{"compound": "In2TeSe", "space_group": "R-3m", "system": "(11-20)-oriented surface, t_film = 4.2 Å", "method": "HSE", "remark": "doubtful: it includes the strain energy of another functional's geometry", "surface energy σ [J/m^2]": 0.23}
{"compound": "Co4ZnGa3", "space_group": "P4/mmm", "system": "(110) surface, 8.0 Å film", "method": "PET-OMat-S (machine-learned potential)", "surface energy σ [J/m^2]": 1.52}